DFT results

HSE run on tungsten selenide (WSe₂) (No. 187), at 0.5 GPa finished: calculated VBM–CBM gap = 1.5 eV; vs measured: WSe2 (P63/mmc): band gap = 1.2 eV (n-type)
HISS run on scandium uranium cobalt germanide (Sc₃UCo₆Ge₂) (No. 156), biaxial ε∥ = +1%, (0001) plane finished: calculated VBM–CBM gap = 0.0 eV
HSEsol+SOC run on Hf-Mn compound Hf₂Mn (No. 139) finished: calculated VBM–CBM gap = 0.0 eV
SCAN+rVV10 run on K₆AsBi (No. 187), biaxial ε∥ = -0.5%, (101̄0) plane finished: calculated VBM–CBM gap = 0.4 eV
v2-sregTM run on InSb (Pmna), +3% uniaxial strain along [001], other dimensions held finished: calculated VBM–CBM gap = 0.0 eV; vs measured: unstrained InSb (ZnS type, F-43m): band gap = 0.17 eV (298 K)
HISS+SOC run on ordered GaP₀.₅Sb₀.₅ (No. 156), 25% unlike-species pairs, P3m1 ordering finished: calculated VBM–CBM gap = 0.0 eV
PBEsol+DMFT run on Co3Al2 (R-3m), +0.8% uniaxial strain along [0001] finished: calculated VBM–CBM gap = 0.0 eV
mBJ run on beryllium cadmium telluride (BeCd₃Te₄) (No. 121) finished: calculated VBM–CBM gap = 2.1 eV